DFT results

* SnGe₁₁ (#146), Sb_Sn, site fraction 1/4: DFT-r2SCAN lattice parameter along the a axis 7.029 Å, c-axis length 20.09 Å, mean distance between the dopant and its 4 nearest neighbours 2.654 Å, atomic volume change ΔΩ/Ω0 0.456 %